DFT results

When K3Au3Sb2 (space group R-3m) (+0.75% uniaxial strain along [0001]) is calculated with DFT (PBE), the mean transverse strain ε$_{trans}$ is -0.259 %.

We ran DFT (LDA) on PtZnAl$_{4}$ (space group I422) (+0.8% uniaxial deformation along [001]) and found that its mean transverse strain ε$_{trans}$ is -0.232 %.

When CdHgBe$_{2}$S$_{4}$ (space group P3m1) (+1.5% uniaxial deformation along [0001]) is calculated with DFT (PBEsol), the mean transverse strain ε$_{trans}$ is -0.528 %.

When lead(II) titanate (space group R3m) (+1% uniaxial deformation along [0001]) is calculated with DFT (PBEsol), the mean transverse strain ε$_{trans}$ is -0.162 %.

When MnTe (space group Cmcm) (-1% uniaxial strain along [010]) is calculated with DFT (PBEsol) (remark: doubtful: the cell may not be fully relaxed), the mean transverse strain ε$_{trans}$ is 0.389 %.

When gamma-indium(II) selenide (space group R3m) (-1% uniaxial deformation along [0001]) is calculated with PBE+D3(BJ), the mean transverse strain ε$_{trans}$ is 0.169 %.

We ran DFT (PBEsol) on HfTi$_{3}$AlN$_{3}$ (space group P$\bar{6}$m2) (+1% uniaxial deformation along [11$\bar{2}$0]) and found that its mean transverse strain ε$_{trans}$ is -0.219 %.

We ran DFT (PBEsol) on IrPtCo$_{2}$Cu$_{2}$ (space group P3m1) (+0.5% uniaxial deformation along [0001]) and found that its mean transverse strain ε$_{trans}$ is -0.099 %.

We ran DFT (PBE) on Ba$_{2}$RuVO$_{6}$ (space group P4/mmm) (+1% uniaxial deformation along [110]) and found that its mean transverse strain ε$_{trans}$ is -0.223 %.

When ordered MoS$_{1.5}$Te$_{0.5}$ (space group P3m1) (-1% uniaxial deformation along [11$\bar{2}$0]) is calculated with rVV10, the mean transverse strain ε$_{trans}$ is 0.210 %.

We ran DFT (PBEsol) on tetragonal BaTiO3 (space group P4mm) (-1% uniaxial strain along [001]) and found that its mean transverse strain ε$_{trans}$ is 0.231 %.

When WMoN2 (space group P-3m1) (+3% uniaxial strain along [1-100]) is calculated with DFT (PBEsol), the mean transverse strain ε$_{trans}$ is -0.732 %.

When CrNiAs (space group P$\bar{6}$2m) (-0.75% uniaxial deformation along [11$\bar{2}$0]) is calculated with DFT (LDA), the mean transverse strain ε$_{trans}$ is 0.246 %.

When Mg4Zn3O7 (space group R-3m) (+0.75% uniaxial strain along [0001]) is calculated with DFT (PBEsol), the mean transverse strain ε$_{trans}$ is -0.166 %.

We ran DFT (PBE) on CoCO3 (space group R-3c) (+1.5% uniaxial strain along [0001]) and found that its mean transverse strain ε$_{trans}$ is -0.314 %.

When wurtzite indium mononitride (space group P6$_{3}$mc) (+3% uniaxial deformation along [0001]) is calculated with DFT (PBE), the mean transverse strain ε$_{trans}$ is -0.712 %.